Relaxed structures from a DFT study of C on O's site in a stack of amorphous HfO2 and amorphous SiO2 between TiN(001) electrodes with 1.7 more O per nm²

They can include metastable forms and reference structures, such as a clean host or a free molecule. Learned potentials proposed many of the starting structures, and made any amorphous part.

A periodic cell (CHf35N65O121Si24Ti65), relaxed in HSE06:
311
Lattice="10.79 0 0 0 10.79 0 -0.2897 2.055 31.5144" pbc="T T T"
N 10.603 1.168 0.04
N 1.447 3.585 0.029
N 6.399 0.296 0.07
N 3.941 1.952 0.094
N 5.551 4.434 0.059
N 9.716 5.299 0.129
N 7.209 6.869 0.138
N 0.58 7.734 0.053
N 4.691 8.555 0.117
N 8.871 9.408 0.073
N 2.268 10.245 0.073
Ti 4.322 10.629 0.134
Ti 5.985 2.31 0.209
N 8.053 2.753 0.152
Ti 3.493 4.037 0.188
Ti 1.053 5.735 0.19
Ti 5.076 6.511 0.188
Ti 2.66 8.134 0.186
N 8.49 0.701 2.118
Ti 10.588 1.09 2.095
N 1.826 1.529 2.1
N 5.991 2.354 2.145
Ti 8.172 2.763 2.146
N 10.143 3.193 2.096
N 7.649 4.826 2.123
Ti 9.652 5.29 2.144
N 0.987 5.676 2.14
Ti 3.072 6.068 2.114
Ti 7.265 6.928 2.14
N 9.304 7.348 2.119
N 2.646 8.173 2.132
N 6.822 9.001 2.094
N 0.16 9.837 2.073
N 4.34 10.654 2.133
Ti 6.413 0.285 2.18
Ti 3.832 1.933 2.15
Ti 1.378 3.52 2.179
N 3.493 4.013 2.151
Ti 5.631 4.446 2.203
N 5.158 6.506 2.152
Ti 0.518 7.797 2.191
Ti 4.796 8.579 2.202
Ti 8.858 9.404 2.152
Ti 2.24 10.324 2.153
N 10.555 1.123 4.232
N 3.897 1.946 4.246
Ti 6.003 2.315 4.227
N 8.066 2.777 4.227
N 1.416 3.611 4.236
Ti 3.491 4.044 4.215
N 9.716 5.257 4.233
Ti 1.051 5.731 4.204
Ti 5.092 6.528 4.233
N 0.577 7.764 4.231
Ti 6.844 9.034 4.218
N 8.904 9.417 4.234
Ti 0.157 9.805 4.19
N 2.242 10.248 4.241
Ti 4.351 10.672 4.214
N 6.412 11.054 4.248
Ti 8.451 0.744 4.335
Ti 1.835 1.526 4.322
Ti 10.123 3.212 4.288
N 5.561 4.435 4.251
Ti 7.623 4.795 4.29
N 3.082 6.103 4.269
N 7.235 6.921 4.254
Ti 9.339 7.304 4.329
Ti 2.63 8.142 4.268
N 4.74 8.591 4.251
N 5.986 2.353 6.331
Ti 8.07 2.78 6.344
Ti 1.373 3.578 6.301
N 3.481 4.036 6.318
Ti 5.587 4.481 6.291
Ti 9.693 5.298 6.311
N 5.153 6.517 6.331
Ti 0.593 7.796 6.281
Ti 4.791 8.563 6.298
Ti 8.871 9.371 6.32
Ti 2.234 10.307 6.31
Ti 6.418 11.045 6.305
N 8.488 0.687 6.354
Ti 10.591 1.085 6.365
N 1.824 1.55 6.359
Ti 3.861 1.996 6.393
N 10.118 3.193 6.399
N 7.644 4.849 6.384
N 0.996 5.704 6.361
Ti 3.122 6.072 6.443
Ti 7.198 6.923 6.378
N 9.305 7.337 6.401
N 2.676 8.183 6.356
N 6.831 9.002 6.405
N 0.174 9.827 6.386
N 4.328 10.664 6.359
N 5.54 4.45 8.337
Ti 4.386 10.592 8.343
Ti 8.431 0.689 8.376
Ti 1.792 1.543 8.368
Ti 5.98 2.331 8.397
Ti 10.139 3.313 8.43
N 1.377 3.66 8.404
Ti 3.462 4.106 8.372
N 9.724 5.251 8.408
Ti 1.005 5.745 8.447
Ti 5.125 6.548 8.404
Ti 9.391 7.297 8.446
N 0.595 7.777 8.418
Ti 2.634 8.217 8.433
N 4.784 8.619 8.386
N 8.934 9.402 8.393
N 2.287 10.273 8.38
N 6.384 11.046 8.422
N 10.571 1.09 8.522
N 3.884 1.95 8.46
Ti 7.593 4.74 8.451
N 7.234 6.915 8.523
Ti 0.168 9.746 8.513
N 8.061 2.764 8.555
N 3.085 6.143 8.597
Ti 6.861 9.095 8.615
O 5.904 2.445 10.333
O 7.572 4.764 10.429
O 0.493 9.909 10.424
O 8.498 11.45 10.382
O 1.695 1.936 10.527
O 5.187 6.506 10.477
O 9.238 7.096 10.524
O 2.799 8.175 10.453
O 7.118 8.91 10.536
Hf 3.857 2.112 10.582
O 10.117 3.081 10.587
O 3.147 4.1 10.554
O 1.047 5.848 10.587
Hf 7.187 6.767 10.747
Hf 3.259 6.23 10.842
Hf 10.597 1.008 10.932
Hf 7.812 2.715 10.988
O 3.89 10.889 11.059
Hf 1.068 3.946 11.412
Hf 2.234 9.766 11.639
Hf 7.855 10.224 12.015
Hf 10.466 7.035 12.058
O 6.796 1.216 12.422
O 9.297 1.293 12.503
O 4.262 2.308 12.51
O 0.974 11.171 12.498
O 1.373 8.065 12.641
O 9.386 8.936 12.592
O 10.549 5.036 12.663
O 2.582 5.456 12.72
O 7.922 3.592 12.818
O 7.141 6.727 12.835
O 6.079 9.6 12.908
O 5.114 4.644 13.014
O 1.608 2.958 13.224
Hf 4.865 11.305 13.225
O 4.193 7.595 13.32
O 3.055 10.362 13.554
Hf 3.514 3.782 13.737
Hf 6.798 4.901 13.87
Hf 8.073 1.863 14.06
O 10.017 7.006 14.116
Hf 2.468 7.133 14.075
Hf 5.964 7.959 14.104
Hf 1.681 1.061 14.271
O 8.2 10.496 14.299
Hf 9.637 9.017 14.639
O 3.584 1.835 14.711
Hf 10.302 4.964 14.702
O 9.675 3.02 14.907
O 5.913 11.598 14.915
O 6.652 3.214 15.132
O 1.419 5.688 15.12
O 5.828 6.217 15.139
O 0.015 10.742 15.05
O 1.836 8.541 15.447
O 8.337 5.185 15.527
O 7.846 8.345 15.52
O 4.053 4.104 15.686
O 5.218 9.134 15.665
O 8.189 1.492 16.111
O 1.281 1.981 16.18
Hf 7.028 10.339 16.177
Hf 4.914 2.152 16.261
O 3.355 6.935 16.306
Hf 10.197 1.17 16.621
O 10.237 8.181 16.612
Hf 3.46 9.19 16.624
Hf 8.016 3.489 16.825
Hf 4.873 5.637 16.806
O 10.437 5.595 16.824
Hf 1.204 6.957 16.843
O 3.288 11.115 16.798
Hf 8.556 6.837 17.111
O 8.851 10.431 17.449
O 6.053 11.662 17.437
O 6.048 3.902 17.471
O 6.509 6.743 17.535
O 9.853 2.93 17.587
Hf 2.144 1.633 18.043
O 6.669 9.368 18.033
O 4.018 2.557 18.139
O 0.498 11.17 18.145
O 1.545 8.6 18.175
O 8.477 4.937 18.317
Hf 10.182 9.234 18.501
Hf -0.094 4.44 18.598
O 1.497 5.847 18.564
O 4.069 8.945 18.59
O 4.329 6.232 18.671
O 7.541 2.167 18.934
O 1.398 3.229 18.972
Hf 5.784 7.84 19.044
C 8.945 7.574 19.059
Hf 7.191 10.944 19.174
Hf 5.795 3.022 19.279
Hf 2.46 9.151 19.882
O 2.782 11.307 19.859
Hf 2.852 5.678 20.053
O 9.015 10.442 20.088
O 5.428 11.941 20.095
Hf 8.332 5.924 20.202
O 0.456 9.335 20.448
O 6.914 4.164 20.626
O 4.463 4.453 20.585
O 10.072 4.708 20.585
O 6.204 6.545 20.611
O 6.401 9.359 20.569
O 2.981 7.502 20.734
Si 4.022 11.642 20.851
Si 5.778 5.117 21.294
Si 10.012 10.019 21.297
O 1.649 5.075 21.529
O 4.198 10.174 21.564
O 3.837 2.049 21.921
Si 0.23 4.495 21.962
Si 5.766 9.765 21.989
O 8.294 6.234 22.139
O -0.175 11.268 22.081
O 0.346 2.938 22.36
O 9.319 9.037 22.374
O 6.544 11.083 22.54
O 5.67 5.082 22.89
Si 0.473 1.532 23.094
O 5.666 8.698 23.192
O 10.323 5.164 23.259
O 2.019 11.906 23.363
Si 3.428 1.862 23.509
O 6.602 2.743 23.548
Si 8.891 5.874 23.561
O 0.68 8.423 23.676
Si 9.855 8.601 23.847
Si 6.258 11.991 23.867
O 3.224 9.16 24.029
Si 6.409 4.263 24.095
O 4.657 11.819 24.162
O 3.255 3.177 24.431
O 7.847 4.934 24.39
O 9.159 7.253 24.368
Si 4.66 8.533 24.447
O -0.224 12.187 24.544
O 4.384 6.978 24.791
Si 1.81 8.853 24.75
O 9.609 9.77 24.93
O 7.128 11.453 25.08
O 5.441 4.217 25.398
O 1.314 10.181 25.505
Si -0.152 10.878 25.517
Si 3.888 3.886 25.761
O 2.03 7.639 25.8
O 5.182 9.164 25.851
Si 3.361 6.76 26.05
O 3.022 5.21 26.076
Si 7.207 11.569 26.697
O 7.912 2.193 27.015
O 10.314 11.294 27.013
O 3.766 3.084 27.148
O 7.921 10.207 27.2
O 5.682 11.71 27.23
O 4.083 7.338 27.391
Si 4.973 8.702 27.416
O 8.267 4.803 27.656
O 8.732 7.492 27.675
O 1.725 12.41 27.703
O 10.215 2.98 27.875
Si 8.62 3.253 28.021
O 6.37 8.454 28.146
Si 7.95 8.874 28.138
Si 0.148 12.334 28.085
O 4.217 9.863 28.283
Si 2.87 2.523 28.381
Si 8.579 6.12 28.582
Si 5.031 11.247 28.632
O 3.962 12.369 29.221
O 2.148 3.507 29.427
O 8.129 2.921 29.523
O 9.832 5.654 29.517
O 8.682 9.28 29.521
O 7.376 6.502 29.609
O 6.236 11.032 29.643
O -0.062 11.807 29.571
Ti 1.649 3.58 31.247
Ti 8.151 2.785 31.326
Ti 9.941 5.287 31.322
Ti 8.985 9.351 31.302
Ti 7.274 6.836 31.396
Ti -0.117 11.836 31.407
N 2.791 8.154 31.476
Ti 6.537 11.12 31.476
